First-principles data

We ran MACE-MPA-0 (machine-learned potential) on TiRuIrAl (space group F-43m) and found that its longitudinal sound velocity v_l (polycrystalline) is 6.173 km s⁻¹, its speed of sound (shear waves, polycrystal) is 3.300 km s⁻¹ and its θ_D from elastic constants is 452.7 K.
When the Rh2NiGe(110) surface (space group Fm-3m) (film thickness 8.3 Å) is calculated with vdW-DF-C09, the total magnetic moment per atom is 0.30 μB/atom.
When Mg at the Si position in α-quartz silica (substitution level 1/9) is calculated with TPSS, the calculated width of the largest electronic gap close to E_F is 4.494 eV and the calculated E_gap (HOMO-LUMO) is 0.884 eV. As measured, undoped SiO2 (quartz, P3121) has a band gap of 9.0 eV (approximate).
We ran PBEsol on the ZrCuSn(11-20) surface (space group P6_3mc) (film thickness 8.8 Å) and found that its work function φ is 4.29 eV.
We ran r²SCAN on a neutral missing Rh atom in RhPt2Zn4 (space group I4/mmm) (relative to the pure elements, supercell of 28 atoms) and found that its defect formation enthalpy ΔH_f is 1.99 eV.
When Ti at the Nb position (site 3 of 3) in Ta7Nb5 (space group Cmmm) (substitution level 1/10) is calculated with PET-MAD-S 1.6 (machine-learned potential), the ΔE_sub is 0.09 eV.
When a neutral Ni-on-Ge antisite defect (next to 6 Ni and 3 Ta) in TaNiGe (space group P-62m) (relative to the pure elements, supercell of 27 atoms) is calculated with PBEsol, the defect formation enthalpy ΔH_f is 0.19 eV.
We ran rVV10 on a neutral P interstitial in In2AlP3 (space group Pm) (24-atom cell, from the pure elements) (remark: doubtful: it includes the strain energy of another functional's geometry) and found that its defect formation enthalpy ΔH_f is 3.06 eV.
When a slab cut parallel to the (010) plane of TlF (thallium fluoride) (thickness of about 9 Å, with substitution of the outermost Tl by Cs) is calculated with PBEsol, the CBM depth below vacuum is 0.91 eV.
We ran r²SCAN on the Fe2Ni5(100) surface (space group C2/m) (film thickness 10.0 Å) (remark: doubtful: it includes the strain energy of another functional's geometry) and found that its surface energy σ is 2.42 J/m^2.
When Pb2Zr3O8 (space group C2/m) is calculated with LC-ωPBE, the incompressibility is 51 GPa.
When K at the Ba position (10-fold site) in Ba2V3O9 (space group P2_1) (substitution level 1/4) is calculated with HSE06, the calculated E_gap (HOMO-LUMO) is 1.981 eV, the total spin moment m_s of the cell is 1 Bohr magnetons and the largest atomic spin magnetic moment is 0.762 Bohr magnetons.